Simulation summary

ordered Zr$_{0.25}$Ti$_{0.75}$O$_{2}$ [C222, #21], +1.2% shear strain between [100] and [010] by GGA-PBEsol (remark: doubtful: the cells may differ in a second way, such as a distortion that only some of them made, so their differences needn't come from the stated change) → average electron effective mass 0.67 m_0
Y$_{2}$TaPO$_{8}$ [Cm, #8], on the lattice of La2TaPO8 by PBEsol0 → calculated energy gap 4.8 eV